Compound  Space group  System  Theory  Remark  Vacuum work function [eV]
MoNbS$_2$Se$_2$  C2/m  atomically thin sheet, 1 layer thick  vdW-DF-cx  doubtful  5.85
Zr2Zn3  Cmcm  (001) surface, 8.4 Å film  HSE06  -  4.07
GaIn$_2$La$_3$  P$\bar{3}$m1  (10$\bar{1}$0) surface, 18.8 Å thick  r2SCAN  -  3.01
YO  R$\bar{3}$m  (11$\bar{2}$0) surface, 10.7 Å thick  PBEsol  -  2.66
Y$_2$MgCa  P4/mmm  (110) surface, 10.6 Å thick  r²SCAN+SOC  -  3.06
FeV$_3$Nb$_2$  P6$_3$/mmc  (10$\bar{1}$0) surface, 12.9 Å thick  HSE06  -  4.24
NbTaP$_2$  Pc  (010) surface, 14.1 Å thick  PBEsol  -  4.08
NbHfN$_2$  Pbcm  (100) surface, 12.2 Å thick  r2SCAN  -  4.06
Sn$_6$CuAu$_2$Ni$_3$  P$\bar{3}$m1  (10$\bar{1}$0) surface, 3.5 Å thick  r2SCAN  -  4.50
CuCo$_2$Sc$_4$  R$\bar{3}$m  (0001) surface, 14.1 Å thick  HISS  -  2.86
NiS$_2$  -  (100) slab, thickness ~9 Å, Se replacing the outermost S atoms  HSE06  -  5.05
Ir3Zn  Imm2  (100) surface, 4.1 Å film  r2SCAN  -  4.67
SrLaPt2As2  P-3m1  (11-20) surface, 8.6 Å film  r²SCAN+SOC  -  3.96
TaTiSi2  R-3m  (11-20) surface, 5.4 Å film  PBEsol  -  4.48
BiYSe  P4/nmm  (100) surface, 10.6 Å thick  PBEsol  -  4.59
In$_3$Ti$_4$Hf$_2$  C2/m  (100) surface, 6.9 Å thick  r2SCAN  -  3.92